## one Ta atom on free-standing monolayer 1T-PtSe2 with two Se vacancies, one in each face and as close as they can be
HSE06+rVV10 on r2SCAN+rVV10 geometries results
remark: the same calculation in r2SCAN+rVV10 missed its lab check; may not be converged; a lower state that displaces an atom of the sheet isn't counted
binding energy at the most stable site, relative to the free atom (positive = bound): 8.26 eV

## gas-phase reaction NbCl5 + H2O → NbCl4(OH) + HCl
PBE0-D3(BJ) results
remark: not checked against measurements; the barrier from the reactants' complex may be much higher
one-step barrier height in enthalpy at 298 K with respect to the free reactants: 11.9 kJ mol⁻¹
S(TS) − ΣS(separated reactants) at 298 K and 1 bar, one step: -140 J/(mol K)

## H interstitial (H_i) near the interface, m-HfO2(001) on a-SiO2, amorphous SiO2 layer, 0.9 Å away from interface 1, bonded to 1 oxygen when the charge is +1 and to 1 silicon when it is -1
HSE06 results
remark: one site in one model; one charge is only metastable; the H stays a proton, with its electrons on the stack's own atoms; this method missed its lab check
trap level E_t(+1/0) above E_V of monoclinic HfO2: 5.91 eV
(+1/0) charge transition level below the CBM of monoclinic HfO2: -0.23 eV
thermodynamic transition level ε(+1/0) relative to the valence band maximum of amorphous SiO2: 6.45 eV
depth of the (+1/0) defect level below the conduction band edge of amorphous SiO2: 1.02 eV

## AlCl3 adsorbate on Rh(211)
RPBE//rev-vdW-DF2 results
remark: the same calculation in rev-vdW-DF2 missed its lab check on binding energies; some starts fell apart, so it may be short-lived
harmonic Gibbs free energy of adsorption at 10 Pa and 200 °C: -0.38 eV
harmonic Gibbs free energy of adsorption at 10 Pa and 300 °C: -0.13 eV
harmonic Gibbs free energy of adsorption at 10 Pa and 400 °C: 0.12 eV

## substitutional Ag at the Co site 4.3 Å below the Co/Si-terminated CoSi(100) surface
RPBE on rescaled rev-vdW-DF2 geometries results
remark: the same calculation in rev-vdW-DF2 missed its lab check on pure metals; the clean slab may be magnetic
formation energy of substitutional Ag on the Co site, referenced to solid Ag and ferromagnetic solid Co: 2.90 eV

## gas-phase reaction Ru(thd)2(CO)2 + H2 → RuH(thd)(CO)2 + Hthd, thd: 2,2,6,6-tetramethyl-3,5-heptanedionato
ωB97M(2)//PBE0-D3(BJ) results
remark: not checked against measurements
ΔH_rxn at 298 K: 78.9 kJ mol⁻¹

## wurtzite aluminum nitride [P6_3mc], Mn-for-Al substitution (MnAl), isotropic average, defect density 1e20 cm-3, +2 charge state, 2 unpaired spins, electron-phonon scattering not included
PBEsol (partly with r2SCAN force constants) + T-matrix and Boltzmann transport results
remark: the same calculation in r2SCAN missed its lab check on dopants that give free carriers; the defect's scattering is probably a little low; leaves out scattering by the defect's spin or reorientation
κ_L (300 K, defect IFC perturbation only): 223 W/(m·K)

## silicon-I, Ir interstitial (Ir_i), charge 0, spin 1/2, about Cs symmetry, nucleus: Si with 4 Si at 2.33 to 2.52 Å and 1 Ir at 2.44 Å, 3.96 Å from the atom with the most spin, mean of 2 alike
HSE06 results
remark: the isotropic part lacks core polarization
²⁹Si isotropic hyperfine coupling constant: 7.43 MHz
b(²⁹Si) (A∥ = a + 2b): -2.70 MHz

## tricarbonyl(1,3-cyclohexadiene)ruthenium adsorbed on TiN(111), with a full layer of O in the places of the next N, coverage 1.08 per nm², intact
rev-vdW-DF2 results
remark: not checked against measurements; an idealized termination
E_ads (negative for stable adsorption): -0.51 eV

## an intermediate of the gas-phase ligand exchange WOF4 + AlH3 → WH(O)F3 + AlH2F, singlet, with both the old and the new bonds
ωB97X-D3(BJ) (ωB97X-V for some structures) results
relative entropy at 298 K and 1 bar (vs. separated reactants): -140.9 J/(mol K)

## gas-phase dissociative ionization e⁻ + CoCp(CO)(NH3) → CoCp(CO)⁺ + NH3 + 2 e⁻
PBE0-D3(BJ)//ωB97X-D3(BJ) results
remark: not checked against measurements; a ground state's spin is unsure
0 K thermochemical limit for the reaction: 7.79 eV

## zinc-blende GaAs [F-43m], P on Ga's site, net spin 0 μB at charge +2 and 1 μB at charge +1
DD-r2SCAN + one-dimensional multiphonon theory with HSE06 coupling results
remark: from an extrapolated curve; other routes probably dominate; such values missed their lab check badly, and real capture can be far faster
electron capture cross-section σ_n at 300 K via direct multiphonon emission, defect charge q = +2 before capture: 4.3e-18 cm²

## cubic aluminum [Fm-3m], free-standing [110] nanowire (d = 1 nm), 14 atoms per period
RPBE on rescaled r2SCAN geometries results
remark: this method missed its lab check on elements' work functions
work function Φ: 3.92 eV

## rutile TiO2 with 1 Sr for Ti and 1 O vacancy in 16 formula units, lowest arrangement found, stress-free, space group Cm, the ideal rutile cell's axes a ≤ b
PBEsol results
remark: the same calculation in r2SCAN+rVV10 missed its lab check; the rutile cell is partly reconstructed; the rutile cell can't hold a distortion that may lower it; the cell is polar, so this may be a frozen ferroelectric's response; undoped rutile TiO2 comes out much too soft
wavenumber of the soft transverse optical phonon polarised along a: 60 cm^-1
soft phonon frequency for polarization along b: 60 cm^-1
soft TO mode frequency for E ∥ c: 77 cm^-1
soft-mode fraction of the ionic dielectric tensor component ε_ion,aa: 0.27
relative contribution of the soft mode to the lattice dielectric constant along b: 0.27
Δε_soft/ε_ion along c: 0.14

## reaction MoH2(EtCp)2(g) + 4 CH3CH(CH3)OH(g) → Mo(s) + 4 CH3C(CH3)O(g) + 7 C2H4(g)
r2SCAN+rVV10//rev-vdW-DF2 results
remark: this method missed its lab check, putting depositions too far uphill
ZPE-uncorrected reaction energy (electronic energies only): 6.05 eV
thermodynamic driving force as ΔG of reaction at 200 °C, each gas at 1 bar: 0.31 eV
thermodynamic driving force as ΔG of reaction at 300 °C, each gas at 1 bar: -0.77 eV
thermodynamic driving force as ΔG of reaction at 400 °C, each gas at 1 bar: -1.83 eV

## clean NiAl(110) surface, C atom (bonded to 2 O, and to Ni of the surface) of intact adsorbed CO2, θ = 1.08 nm⁻²
r2SCAN ΔSCF on r2SCAN+rVV10 geometries results
remark: not checked against measurements; at best metastable, as a reacted form is lower
C 1s binding energy shift relative to C bonded to 2 O in gas-phase CO2, with the work function of the adsorbate-free surface added: -6.13 eV
carbon 1s chemical shift (initial-state part, relative to carbon bonded to 2 O in CO2 vapour, after adding the work function of the surface without adsorbates): -0.72 eV
relaxation contribution to the C 1s chemical shift relative to C bonded to 2 O in the free CO2 molecule, after addition of the adsorbate-free substrate's work function: -5.41 eV

## hexagonal CaPdPb [P-62m], r2SCAN-relaxed structure
r2SCAN results
⟨v_F⟩: 5.83 ×10⁵ m/s

## formation of RuF4* and SiH3F* from RuF5* and SiH3* on the Ru/Si-terminated (110) facet of CsCl-structured RuSi
harmonic transition-state theory on optB88-vdW//rev-vdW-DF2 results
remark: the same calculation in rev-vdW-DF2 missed its lab check on barriers; the saddle has no imaginary mode on a rigid slab; further bonds break past the saddle
common logarithm of the rate constant of the forward reaction in s⁻¹ per site, at 200 °C and unit coverages: -2.9
common logarithm of the rate constant of the forward reaction in s⁻¹ per site, at 300 °C and unit coverages: -0.7
common logarithm of the rate constant of the forward reaction in s⁻¹ per site, at 400 °C and unit coverages: 0.9
log₁₀(k_−1/s⁻¹), reverse step, per site with θ = 1 for each reacting adsorbate, T = 300 °C: -8.7

## gas-phase reaction InMe2(NHiPr) → InHMe2 + HN=CMe2
r2SCAN-D4//PBE0-D3(BJ) results
remark: not checked against measurements
ΔH_rxn at 298 K: 97.6 kJ mol⁻¹

## N on O's site in amorphous In-Ga-Zn oxide (In:Ga:Zn = 3:1:2), at an O site originally bonded to In at 2.08 Å, In at 2.16 Å, In at 2.20 Å, In at 2.28 Å
HSE06 results
remark: a learned potential made the glass; not checked against measurements, and a related check on crystals missed; one site in one model
transition level ε(1+/1-) measured from the VBM: 1.20 eV

## dissociation step *CCHCHCHC → *CHCHCHC + *C on the (111) facet of Al3Sc terminated by both Al and Sc
rev-vdW-DF2 results
remark: this method missed its lab check
forward activation barrier from the adsorbed reactant: 1.29 eV

## pristine Ru(0001), bis(ethylcyclopentadienyl)ruthenium adsorbed on a full inhibitor layer of hexanethiol (bound by HexSH → C6H13S* + ½ H2; 5.7 per nm²), less one molecule per cell,, supercell area of 1.57 nm²
transition-state theory on r2SCAN+rVV10 results
remark: not checked against measurements; with estimated vibrations
log10 of the rate constant for non-dissociative desorption in s⁻¹ at 150 °C: 12.9

## bare NiSi(010), in the setting Pnma, whose b is the shortest axis versus amorphous SiO2 with 4.1 OH per nm², initial uptake of tricarbonyl(trimethylenemethane)ruthenium with no inhibitor, gas-phase precursor at a pressure of 10 Pa
transition-state theory on r2SCAN+rVV10 (no better than guessing on published processes) results
remark: this method missed its lab check on sticking probabilities; first steps on ideal surfaces, not a film's selectivity; one patch of a glass that a learned potential made; the limits are for a further step that takes 1 s or no time; the reference surface relaxed to a lower form; the slab has a lower form; this approach missed its lab check on selectivity; uptake on NiSi(010) may be too high
lower bound on log10 of the NiSi(010):SiO2 uptake-rate ratio at 250 °C: 7.2
lower bound on log10 of the NiSi(010):SiO2 uptake-rate ratio at 350 °C: 5.6
log10(r_NiSi(010)/r_SiO2) upper bound (250 °C): 8.7
log10(r_NiSi(010)/r_SiO2) upper bound (350 °C): 10.3

## 4H-SiC (P63mc) at a substitutional B doping level of 7.6×10²⁰/cm³ (1.56% of C lattice sites), ordered array of neutral impurities on quasi-cubic (k) sites, 4 nearest-neighbor Si, pure host's r2SCAN lattice, local symmetry 3m, spin-orbit coupling neglected
LAK on r2SCAN geometries results
remark: not checked against measurements; another form is close in energy, and other methods may prefer it; its carriers are neither clearly free nor bound; the valence band edge is ill-defined
calculated average energy above E_v of the dopant-induced gap band in the minority-spin channel: 0.17 eV
calculated offset from the valence band maximum to the lower edge of the minority-spin in-gap dopant band: 0.07 eV
calculated energy above E_v of the top of the minority-spin impurity band in the band gap: 0.29 eV
occupied fraction of the minority-spin impurity band in the gap: 41 %
B contribution to the minority-spin impurity band in the band gap: 16 %
in-gap IB weight on the NN atoms of B (minority spin, ↓): 16 %

## C54 TiSi2(001)-on-C54 TiSi2(001) contact with 11.9 × 10¹⁴ atoms cm⁻² of interfacial carbon, bottom → top, 0° between close-packed rows, axes a < b < c
r2SCAN results
remark: an idealized interface; a lower structure may exist
Q_Bader/A of the C: -31.2 e/nm²

## amorphous phase of In-Ga-Zn-O with 1:4:1 cation stoichiometry, Zn atom (neighbours O at 1.94, 1.95, 2.26 and 2.36 Å; H at 1.58 Å; nearest metal Ga at 2.92 Å; 1.58 Å from the defect) at interstitial H (charge -1; as H on metal; nearest metals Zn at 1.6 Å, Ga at 1.8 Å, Ga at 2.7 Å, Ga at 3.4 Å and Ga at 3.4 Å)
HSE06 on r2SCAN geometries results
remark: such values missed their lab check; a learned potential made the glass; usually not the lowest form at this charge
⁶⁷Zn quadrupolar coupling constant C_Q: 28.9 MHz
asymmetry parameter of the nuclear quadrupole interaction: 0.66

## InGaZnO4 in the amorphous phase, O atom (neighbours Ga at 1.85 Å (which has 4 O), Zn at 1.97 Å (4 O), Zn at 1.98 Å (4 O); 6.16 Å from the defect) at an O vacancy holding one H (charge 0; as H on metal; the missing O was bonded to 3 In and 1 Zn; nearest metals In at 2.1 Å, Zn at 2.3 Å, In at 2.5 Å, In at 2.8 Å and Ga at 3.0 Å)
LAK on r2SCAN geometries results
remark: a learned potential made the glass; this form is never the stable one in HSE06
atomic s spin population ρ_s in the PAW sphere: 0.008 electrons
on-site p spin magnetisation within the PAW radius: 0.058 electrons

## O vacancy holding one H in amorphous In-Zn oxide (In:Zn = 2:1), 18 sampled electron trap sites, E_F at the CBM
DD-PBE0 results
remark: a learned potential made the glass; not checked against measurements
site fraction with stable q = +1: 100 %

## hydroxylated monoclinic HfO2(-111), with 2.3 terminal OH and 2.3 bridging OH per nm², after replacing 3.1 OH per nm² by Cl, 1.31 nm² cell
r2SCAN+rVV10 results
avg. Bader partial charge, added Cl on 2 Hf: -0.71 e
mean length of the Cl-Hf bonds formed by added Cl with Hf coordination number 2: 2.705 angstrom

## the reaction CH3N(CH2)NH2* → CH2N(CH2)NH2* + H* on Ir(111)
rev-vdW-DF2 results
remark: not checked against measurements
reaction energy relative to isolated adsorbed species, without coadsorbate interactions: -0.21 eV

## isolated neutral B–Mg diatomic system, lowest potential curve found, separated-atom asymptote set to zero
scalar-relativistic r2SCAN results
remark: not checked against measurements
potential energy of interaction with the atoms 2.2 Å apart: -0.828 eV

## cubic tungsten [Im-3m], randomly distributed O interstitials, defect-to-lattice-site ratio 6.0:100
PBEsol results
mass density: 19.1 g/cm3
relative volume difference from the pristine crystal with the same number of sites (uncertain by 0.5 percentage points or more): 3.5 %